Simulation summary

Calculations on the C$_{2}$SV$_{4}$Zn (11$\bar{2}$0) surface (P$\bar{6}$m2) (7.5 Å film) with DFT-r2SCAN yield a mean nearest-neighbor separation of 2.078 Å, a slab thickness between the outermost nuclei of 7.167 Å and a shortest interatomic contact of 1.892 Å.

With DFT-r2SCAN, we obtain for the Ni$_{4}$Pd$_{3}$Pt (100) surface (I4/mmm) (9.4 Å film) a mean nearest-neighbor separation of 2.555 Å, a slab thickness between the outermost nuclei of 7.776 Å and a shortest interatomic contact of 2.494 Å.

Calculations on the C$_{2}$GaGeMo$_{4}$ (11$\bar{2}$0) surface (P$\bar{6}$m2) (7.7 Å film) with DFT-r2SCAN yield a mean nearest-neighbor separation of 2.197 Å, a slab thickness between the outermost nuclei of 6.603 Å and a shortest interatomic contact of 1.996 Å.

Calculations on the (010) surface of Mg2CdS3 (Fdd2) (6.0 Å film) with DFT-HSE06 yield a mean nearest-neighbor separation of 2.400 Å, a slab thickness between the outermost nuclei of 4.165 Å and a shortest interatomic contact of 2.362 Å.

Calculations on the (11-20) surface of Na2ThF6 (P-31m) (11.3 Å film) with DFT-HSE06 yield a mean nearest-neighbor separation of 2.209 Å, a slab thickness between the outermost nuclei of 9.248 Å and a shortest interatomic contact of 2.129 Å.

With DFT-HSE06, we obtain for the NiS$_{4}$Zr$_{2}$ (010) surface (Cm) (7.3 Å film) a mean nearest-neighbor separation of 2.301 Å, a slab thickness between the outermost nuclei of 6.093 Å and a shortest interatomic contact of 2.130 Å.

Calculations on the K$_{2}$Se$_{4}$TlV (100) surface (I$\bar{4}$2m) (7.8 Å film) with DFT-HSE06 yield a mean nearest-neighbor separation of 2.628 Å, a slab thickness between the outermost nuclei of 6.732 Å and a shortest interatomic contact of 2.245 Å.

Calculations on the Cd$_{3}$S$_{2}$Se (010) surface (Cc) (7.3 Å film) with DFT-HSE06 yield a mean nearest-neighbor separation of 2.494 Å, a slab thickness between the outermost nuclei of 5.640 Å and a shortest interatomic contact of 2.430 Å.

Calculations on a (010) film of TaWSi (about 9 Å thick ({100} on the underlying tetragonal axes), with Zr for the outermost Ta) with DFT-PBEsol yield a mean nearest-neighbor separation of 2.537 Å, a thickness d from the bottommost to the topmost atom of 8.081 Å and a distance from a substituted site to the nearest host atom in the film of 2.655 Å.

Calculations on the (001) surface of BaTiO3 (C2/m) (12.1 Å film) with DFT-HSE06 yield a mean nearest-neighbor separation of 1.965 Å, a slab thickness between the outermost nuclei of 10.68 Å and a shortest interatomic contact of 1.693 Å.

With DFT-r2SCAN, we obtain for the ordered HfSb$_{0.25}$As$_{0.25}$P$_{0.5}$ (11$\bar{2}$0) surface (P$\bar{6}$m2) (9.3 Å film) a mean nearest-neighbor separation of 2.553 Å, a slab thickness between the outermost nuclei of 8.341 Å and a shortest interatomic contact of 2.442 Å.

Calculations on a freestanding sheet of CSi (R3m) (3 layers) with rVV10 yield a mean nearest-neighbor separation of 1.790 Å, a thickness d from the bottommost to the topmost atom of 7.138 Å and an average layer spacing d$_{avg}$ of 3.566 Å.

With DFT-PBEsol, we obtain for a film, in (11$\bar{2}$0) orientation, of AlCaCu$_{2}$ (about 10 Å thick, with Si for the outermost Al) a mean nearest-neighbor separation of 2.531 Å, a thickness d from the bottommost to the topmost atom of 8.260 Å and a distance from a substituted site to the nearest host atom in the film of 2.356 Å.

Calculations on the Pd$_{7}$Sc$_{3}$ (100) surface (C2/m) (14.1 Å film) with DFT-r2SCAN yield a mean nearest-neighbor separation of 2.683 Å, a slab thickness between the outermost nuclei of 12.40 Å and a shortest interatomic contact of 2.608 Å.

Calculations on the ordered Mg$_{0.2}$Cd$_{0.8}$S (100) surface (I$\bar{4}$m2) (6.2 Å film) with DFT-HSE06 yield a mean nearest-neighbor separation of 2.464 Å, a slab thickness between the outermost nuclei of 4.390 Å and a shortest interatomic contact of 2.373 Å.

Calculations on a freestanding sheet of ordered ZrSe$_{0.75}$Te$_{1.25}$ (Pm) (1 layer) with r2SCAN+D3(BJ) yield a mean nearest-neighbor separation of 2.776 Å, a thickness d from the bottommost to the topmost atom of 3.697 Å, a cell length a of 3.919 Å and a lattice parameter b of 13.56 Å.